At the HSE06 on r2SCAN geometries level, the (110) APB in AsIn (space group No. 216) (with in-plane displacement from the ideal configuration, n-type, carrier density 2×10²⁰ cm⁻³) (remark: not checked against measurements; the cell has little or no gap) shows a fault energy per unit area of 434 mJ/m².
At the ωB97X-D3(BJ) level, the gas-phase reaction HfCl4 + cyclo[NHSiH2NHSiH2] → Hf(NHSiH2NHSiH2Cl)Cl3 (second reactant: a molecular model of a silazane ring of two Si; surface modeled: silicon nitride) (remark: the new group bends back onto the metal, which a surface may not allow; a structure keeps a stray imaginary mode) shows a ΔS<sub>r</sub>(T = 298 K, P = 1 bar) of -157.4 J/(mol K) and a ZPE contribution to the enthalpy of reaction of 8.3 kJ mol⁻¹.
At the r2SCAN+rVV10 level, the etch step *AlCl2 + *Cl → AlCl3(g) (the Al is an adatom, and takes Cl from the terrace) on RuAl(110) with 4.0 Cl per nm² on its terrace (1.00 nm² supercell) (remark: not checked against measurements; its electronic state is in doubt; r2SCAN+rVV10's magnetism here may be an artefact) shows a net reaction energy after product desorption of 2.51 eV, a ΔE<sub>rxn</sub> (to adsorbed products) of 0.14 eV and a reaction energy to the adsorbed product in its lowest form found of -0.07 eV.
According to HSE06 on r2SCAN+rVV10 geometries, wurtzite Al<sub>0.67</sub>Sc<sub>0.33</sub>N doped with 2.08% B on the cation sites (zero external stress, single Al<sub>31</sub>Sc<sub>16</sub>BN<sub>48</sub> SQS cell, lowest-lying free (unconstrained) switching path found, 48-f.u. cell) has a computed band gap E<sub>g</sub> (at the transition state) of 4.00 eV.
According to r2SCAN+rVV10, the reaction Si-O + H2O → Si-OH + H-O of one molecule with one Si-O bond in SiO<sub>2</sub> (amorphous, Si:OH = 6:1, model formula Si<sub>36</sub>O<sub>75</sub>H<sub>6</sub>) (local geometry of one site selected for a low transition state: Si–O 1.63 Å, Si–O–Si 138°, 4 O nearest neighbours at the attacked Si, 2 Si at the leaving O) (remark: this method missed its lab check on reaction energies; the glass is a bond-switching model) has a product-state energy with the free molecule plus empty glass as the zero of energy (negative = more stable) of -0.31 eV.
At the rev-vdW-DF2 level, cyclo[CCH2CH2CHCCH2CH2CH] adsorbed on Ir(111) shows a shortest interfacial C–Ir bond, adsorbate C to surface Ir of 2.06 Å and a longest C–C bond in the adsorbed species of 1.54 Å.
According to scalar-relativistic ωB97M-V, a neutral Mg atom interacting with a neutral Mo atom in vacuum (energies in the center-of-mass system, collision at zero impact parameter, lowest state found) (remark: not checked against measurements) has an apsis of the collision at 1 eV of 2.228 Å, an apsis of the collision at 3 eV of 1.976 Å, an apsis of the collision at 10 eV of 1.602 Å, an apsis of the collision at 30 eV of 1.290 Å, an apsis of the collision at 100 eV of 0.992 Å and an apsis of the collision at 300 eV of 0.723 Å.
At the LAK on r2SCAN geometries level, an O atom (bonded to 1 In and 2 Ga; 3.19 Å from the defect) at interstitial H (charge -1; as H on metal; nearest metals In at 1.8 Å, In at 2.0 Å, Ga at 3.0 Å, Ga at 3.0 Å and In at 3.1 Å) in amorphous InGaZnO<sub>4</sub> (remark: such values missed their lab check; a learned potential made the glass; usually not the lowest form at this charge; includes a lasting rearrangement of the glass) shows a C_Q(¹⁷O) of 4.94 MHz.